First-principles data

monoclinic NpHBr5 in C2/c by DFT-HSE06 → calculated smallest direct gap 2.52 eV
triclinic Mg2InWO6 in P1 by r²SCAN+U → W magnetic moment 0.41 Bohr magnetons
FeIr2Zn in C2/m by DFT-r2SCAN → formation energy from the elements -0.16 eV atom⁻¹
triclinic La4CoMn3O12 in P-1 by DFT-HSE06 → largest sphere-integrated Mn moment magnitude 3.34 Bohr magnetons, largest sphere-integrated Co moment magnitude 2.57 Bohr magnetons
Nb in Im-3m by DFT-r2SCAN → B0 176 GPa [experimental value: bulk modulus = 163.78 GPa (298 K)]
monoclinic Y6C2TeS3 in C2/m by DFT-r2SCAN → elastic tensor component C44 80.3 GPa, elastic tensor component C55 54.6 GPa, elastic tensor component C66 56.4 GPa, elastic tensor component C15 -1.9 GPa, elastic tensor component C25 -5.3 GPa, elastic tensor component C35 2.4 GPa
orthorhombic Ca2Co3Rh2B4 in Fmmm by DFT-r2SCAN → unscreened Drude ħω_p 3.09 eV, unscreened plasma energy (minimum over polarisation directions) 2.67 eV, lowest plasmon energy 16.76 eV, plasmonic quality factor −ε1/ε2 at 633 nm 0.07, solar energy absorption of an opaque layer 46 %, T_lum (film thickness 10 nm) 26 %
orthorhombic ordered Sr0.5Ca0.5Cu2 in Immm by DFT-r2SCAN → mean Bader charge on strontium atoms 1.33 e, mean Bader charge on calcium atoms 1.39 e, mean Bader charge on copper atoms -0.68 e
hexagonal ZrRuC in P-62m by DFT-r2SCAN (remark: metallic, and in good metals electrons carry most of the heat) → K/G 1.97, speed of sound (longitudinal) 6.98 km s⁻¹, transverse speed of sound 3.84 km s⁻¹, Debye-averaged speed of sound 4.28 km s⁻¹, Debye temperature θD 547 K, minimum phonon thermal conductivity 1.5 W/m-K
cubic TiTaFe4 in F-43m by DFT-r2SCAN → R at λ = 450 nm 54 %, R at λ = 550 nm 60 %, R at λ = 633 nm 62 %, R at λ = 650 nm 63 %
hexagonal Ta6O13(TeO3)2 in P6_3/m by r²SCAN+rVV10 → minimum Ta–O interatomic distance 1.90 angstrom, minimum Te–O interatomic distance 1.91 angstrom
rhombohedral HgBiAs in R3m by r²SCAN+rVV10 → imaginary part of the dielectric constant due to interband transitions at 3 eV 22, imaginary part of the dielectric constant due to interband transitions at 5 eV 5.5